Calculated properties

Compound  Symmetry  Case  lab value  Theory  Remark  E_vac − EF [eV]
LaPd2Sb2(100) surface  P4/nmm  9.3 Å thick film  -  DFT-r2SCAN  -  4.2
Co(110) surface  Fm-3m  8.7 Å thick film  Co (fcc, Fm-3m): work function = 5 eV  DFT (LDA)  -  4.8
Al2SeS  -  neutral Al-on-Se antisite in a sheet, 36-atom cell  -  DFT-PBEsol  doubtful  4.7
ZrTe2  P-3m1  atomically thin sheet, layer number N = 1  -  DFT-r2SCAN  -  4.9
CoCu3(001) surface  Cmcm  5.3 Å thick film  -  DFT-PBE  -  4.5
Li2RhPtGa4(10-10) surface  R-3m  6.3 Å thick film  -  DFT-PBE  -  4.1
TiMo  Cmmm  (010) surface, 18.4 Å film  -  DFT-r2SCAN  -  4.8
Te2As2S(010) surface  C2/m  5.8 Å thick film  -  DFT-PBE  -  4.6
Hf2TiN3(001) surface  Immm  18.7 Å thick film  -  rev-vdW-DF2  -  3.8
Au5CuSn6(10-10) surface  P-3m1  7.6 Å thick film  -  DFT-PBE  -  4.2
orthorhombic NiGe(100) surface  Pnma  5.3 Å thick film  -  DFT (LDA)  -  4.6
As  -  (11-20)-cut slab, around 10 angstroms thick, outermost arsenic swapped out for phosphorus  -  DFT-PBE  doubtful  5.0
NbMoSe4  -  Ga substitutional on Nb in a sheet, dopant: Ga, 16.7%  -  SCAN  -  5.6
CoPt  -  (11-20)-cut slab, slab thickness ca. 8 Å, Miller indices {110} referred to the underlying cubic lattice  -  DFT (LDA)  -  5.2
W2NbS4Se2  Cm  atomically thin sheet, layer number N = 1  -  PBE+D3(BJ)  -  5.6
LaNi2Si2(100) surface  I4/mmm  4.1 Å thick film  -  DFT-PBEsol  -  3.9
CdMnTe2(11-20) surface  P-3m1  8.1 Å thick film  -  DFT (LDA)  -  5.1
L10 NiCu(110) surface  P4/mmm  10.5 Å thick film  -  DFT-r2SCAN  -  4.9
GaSBr  -  As substitutional on S in a sheet, dopant: As, 25%  -  DFT-HSE06  doubtful: the step to a band edge, which was taken from another method's bands, may not hold here  6.1
TiTaSi4(010) surface  Amm2  7.1 Å thick film  -  DFT (LDA)  -  4.7
NiAs-type BiNi(10-10) surface  -  7.1 Å thick film  -  PW91  -  4.3
SnPt2S6  -  As substitutional on S (next to 1 Pt and 2 Sn) in a sheet, sublattice concentration 1/18  -  DFT-PBEsol  doubtful  5.8
TiAu4  I4/m  (110) surface, 4.5 Å film  -  DFT-PBE  -  4.4
WC-type NbN  P-6m2  (11-20) surface, 8.8 Å film  NbN (phase not stated): work function = 3.92 eV  DFT-PBE  -  3.6